With r²SCAN ΔSCF on r²SCAN+rVV10 geometries, we obtain for a Si atom (in C3H7O2Si; bonded to O and 2 C, and to O of the surface) of the adsorbed product of the step O-SiMe2(NMe2)* + HCOOH → O-SiMe2(O2CH)* + HNMe2 (earlier: SiMe2(NMe2)2 binds at O-H and loses NMe2 as HNMe2) on (101) face of alpha-cristobalite SiO2 carrying 4.9 hydroxyls per square nanometre as single silanols (coverage 0.61 × 10¹⁴ cm⁻²) (remark: not checked against measurements; the product may have lower forms) a ΔE_b(Si 2p3/2) vs. gas-phase (CH3)2Si[N(CH3)2]2 (Si bonded to 2 N and 2 C) of 1.95 eV, an initial-state part of the Si 2p3/2 shift (relative to Si bonded to 2 N and 2 C in gaseous SiMe2(NMe2)2) of 2.18 eV and a final-state (screening) part of the Si 2p3/2 shift (relative to Si bonded to 2 N and 2 C in gaseous SiMe2(NMe2)2) of -0.23 eV.